Simulation summary

When the elementary step CHCHCCH* + O* → CHCCHC* + OH* on Ir(100) is calculated with rev-vdW-DF2 (remark: this method missed its lab check), the activation barrier from the separately adsorbed reactants is 1.01 eV.
We ran rev-vdW-DF2 on (CH3)3CNH2* + O* → CH3C(CH2)(CH3)NH2* + OH* over Ru(0001) at an O precoverage of 9.8 per nm² (1.02 nm² surface supercell) (remark: this method missed its lab check on clean surfaces' barriers) and found that its activation barrier from the separately adsorbed reactants is 1.71 eV and its energy of the transition state less that on the clean surface, both relative to the gas is 0.95 eV.